{"formula": "VMgCl6", "sg": "R-3, no. 148", "xc": "PBEsol+DMFT", "maximum dynamically screened moment of a d shell in the paramagnetic state [μ_B]": 1.063, "largest instantaneous d-shell magnetic moment [μ_B]": 1.690}
{"formula": "LaRhP", "sg": "P63/mmc", "xc": "PBEsol+DMFT", "maximum dynamically screened moment of a d shell in the paramagnetic state [μ_B]": 0.063, "largest instantaneous d-shell magnetic moment [μ_B]": 1.185, "quasiparticle mass enhancement": 1.079}
{"formula": "VO2", "sg": "Fm-3m", "case": "on the lattice of CrO2", "xc": "PBEsol+DMFT", "maximum dynamically screened moment of a d shell in the paramagnetic state [μ_B]": 1.004, "largest instantaneous d-shell magnetic moment [μ_B]": 1.552}
{"formula": "TiScP2", "sg": "R-3m, no. 166", "xc": "PBEsol+DMFT", "maximum dynamically screened moment of a d shell in the paramagnetic state [μ_B]": 0.180, "largest instantaneous d-shell magnetic moment [μ_B]": 1.574, "quasiparticle mass enhancement": 1.151}
{"formula": "CaCo2SiGa", "sg": "I4mm, no. 107", "xc": "PBEsol+DMFT", "maximum dynamically screened moment of a d shell in the paramagnetic state [μ_B]": 0.111, "largest instantaneous d-shell magnetic moment [μ_B]": 1.374, "quasiparticle mass enhancement": 1.271}
{"formula": "TiAuAl", "sg": "F-43m", "case": "on the lattice of HfAuAl", "xc": "PBEsol+DMFT", "maximum dynamically screened moment of a d shell in the paramagnetic state [μ_B]": 0.052, "largest instantaneous d-shell magnetic moment [μ_B]": 1.650}
{"formula": "NiMgO2", "sg": "I4_1/amd, no. 141", "case": "+1% biaxial strain in the (001) plane", "xc": "PBEsol+DMFT", "remark": "not the ground state", "maximum dynamically screened moment of a d shell in the paramagnetic state [μ_B]": 1.886, "largest instantaneous d-shell magnetic moment [μ_B]": 1.914}
{"formula": "Au3Ni", "sg": "P4/mmm, no. 123", "xc": "PBEsol+DMFT", "maximum dynamically screened moment of a d shell in the paramagnetic state [μ_B]": 0.373, "largest instantaneous d-shell magnetic moment [μ_B]": 1.002, "quasiparticle mass enhancement": 1.998}
{"formula": "Al3Rh2Mn", "sg": "P4/mmm, no. 123", "case": "+3% biaxial strain in the (110) plane, other dimensions held", "xc": "PBEsol+DMFT", "maximum dynamically screened moment of a d shell in the paramagnetic state [μ_B]": 2.871, "largest instantaneous d-shell magnetic moment [μ_B]": 3.180}
{"formula": "ScRhNiZn", "sg": "F-43m", "xc": "PBEsol+DMFT", "maximum dynamically screened moment of a d shell in the paramagnetic state [μ_B]": 0.067, "largest instantaneous d-shell magnetic moment [μ_B]": 1.107, "quasiparticle mass enhancement": 1.165}
{"formula": "TiMg2O4", "sg": "P-3m1, no. 164", "case": "+3% shear strain between [1-100] and [0001]", "xc": "PBEsol+DMFT", "maximum dynamically screened moment of a d shell in the paramagnetic state [μ_B]": 0.040, "largest instantaneous d-shell magnetic moment [μ_B]": 1.223}
{"formula": "Ir9Ti2Hf", "sg": "P-3m1, no. 164", "xc": "PBEsol+DMFT", "maximum dynamically screened moment of a d shell in the paramagnetic state [μ_B]": 0.044, "largest instantaneous d-shell magnetic moment [μ_B]": 1.562, "quasiparticle mass enhancement": 1.010}
{"formula": "RuAu", "sg": "P4/nmm", "case": "on the lattice of NiAu", "xc": "PBEsol+DMFT", "maximum dynamically screened moment of a d shell in the paramagnetic state [μ_B]": 0.213, "largest instantaneous d-shell magnetic moment [μ_B]": 1.573, "quasiparticle mass enhancement": 1.254}
{"formula": "Au2MoMg", "sg": "P4/mmm, no. 123", "xc": "PBEsol+DMFT", "maximum dynamically screened moment of a d shell in the paramagnetic state [μ_B]": 0.189, "largest instantaneous d-shell magnetic moment [μ_B]": 1.831, "quasiparticle mass enhancement": 1.124}
{"formula": "AgNi4Zr", "sg": "F-43m, no. 216", "case": "+1.2% biaxial strain in the (001) plane", "xc": "PBEsol+DMFT", "maximum dynamically screened moment of a d shell in the paramagnetic state [μ_B]": 0.111, "largest instantaneous d-shell magnetic moment [μ_B]": 1.016, "quasiparticle mass enhancement": 1.578}
{"formula": "Ta3Os2RuFe3Zn3", "sg": "Imm2", "xc": "PBEsol+DMFT", "maximum dynamically screened moment of a d shell in the paramagnetic state [μ_B]": 0.669, "largest instantaneous d-shell magnetic moment [μ_B]": 1.838, "quasiparticle mass enhancement": 1.512}
{"formula": "PtRuNi2Si2", "sg": "P4mm", "xc": "PBEsol+DMFT", "maximum dynamically screened moment of a d shell in the paramagnetic state [μ_B]": 0.279, "largest instantaneous d-shell magnetic moment [μ_B]": 1.479, "quasiparticle mass enhancement": 1.309}
{"formula": "Mo2TaHfC4", "sg": "Cmmm, no. 65", "xc": "PBEsol+DMFT", "maximum dynamically screened moment of a d shell in the paramagnetic state [μ_B]": 0.103, "largest instantaneous d-shell magnetic moment [μ_B]": 1.742, "quasiparticle mass enhancement": 1.077}
{"formula": "Zn3Ag3PdCo2Sc3", "sg": "Imm2, no. 44", "xc": "PBEsol+DMFT", "maximum dynamically screened moment of a d shell in the paramagnetic state [μ_B]": 0.734, "largest instantaneous d-shell magnetic moment [μ_B]": 1.532, "quasiparticle mass enhancement": 1.747}
{"formula": "SnTiS4", "sg": "P3m1, no. 156", "case": "-3% biaxial strain in the (0001) plane", "xc": "PBEsol+DMFT", "maximum dynamically screened moment of a d shell in the paramagnetic state [μ_B]": 0.000, "largest instantaneous d-shell magnetic moment [μ_B]": 1.437}
{"formula": "RuPdO4", "sg": "Cmmm", "xc": "PBEsol+DMFT", "maximum dynamically screened moment of a d shell in the paramagnetic state [μ_B]": 1.567, "largest instantaneous d-shell magnetic moment [μ_B]": 2.109}
{"formula": "Ga4V3Ta", "sg": "Cm, no. 8", "xc": "PBEsol+DMFT", "maximum dynamically screened moment of a d shell in the paramagnetic state [μ_B]": 0.225, "largest instantaneous d-shell magnetic moment [μ_B]": 1.873, "quasiparticle mass enhancement": 1.251}
{"formula": "MgTi2O4", "sg": "Fd-3m", "case": "+2% uniaxial strain along [001], other dimensions held", "xc": "PBEsol+DMFT", "maximum dynamically screened moment of a d shell in the paramagnetic state [μ_B]": 0.423, "largest instantaneous d-shell magnetic moment [μ_B]": 1.346, "quasiparticle mass enhancement": 1.794}
{"formula": "NbZrN2", "sg": "Pmma, no. 51", "xc": "PBEsol+DMFT", "maximum dynamically screened moment of a d shell in the paramagnetic state [μ_B]": 0.119, "largest instantaneous d-shell magnetic moment [μ_B]": 1.586, "quasiparticle mass enhancement": 1.080}